Computed values

Q: What does sX-LDA give for the (001) surface of Ba2HfS2Se2 (I4/mmm) (16.2 Å film)?
A: The ionization potential (IP) is 5.20 eV.

Task: estimate the r2SCAN+rVV10 result for a (110)-oriented surface of cubic Ni1 Ru1 Sc2 (Fm-3m) (4.4 Å thick film).
Answer: γ_surf 1.92 J m-2